Simulation summary

Si0.53Al0.19Y0.18Zr0.1O1.105N0.473 glass; r2SCAN with HSE06's shift (remark: a learned potential made the glass); calculated optical gap E_opt from Tauc extrapolation: 4.07 eV; real part of the refractive index at 633 nm: 1.902